Computed values

formula & case & method & remark & reactive adsorption energy from the gas (negative if exothermic) [eV] \\
\hline
(3-dimethylaminopropyl)dimethylindium adsorbed on bare amorphous InGaZnO4 & coverage 0.86 per nm², reacted: split into InC6H15N (on O) and CH3 (on In), 1 In-C bond opened & rev-vdW-DF2//r2SCAN+rVV10 & not checked against measurements; one small patch, and a learned potential made the glass; other products may be lower & -2.41 \\